{"compound": "amorphous InGaZnO4 of low density (4.75 g/cm³)", "system": "Ga atom (bonded to 4 O; 3.59 Å from the defect) at interstitial H (charge -1; as a hydroxyl; nearest metals Zn at 2.5 Å, In at 2.8 Å, Ga at 2.9 Å, In at 2.9 Å and Ga at 3.5 Å)", "method": "r2SCAN", "remark": "such values missed their lab check; a learned potential made the glass; it may ionize in a larger cell; metals trap two of the electrons, and in HSE06 such forms are almost never as stable as charge +1; includes a lasting rearrangement of the glass", "quadrupole coupling C_Q of ⁷¹Ga [MHz]": 12.7, "field-gradient asymmetry η": 0.80}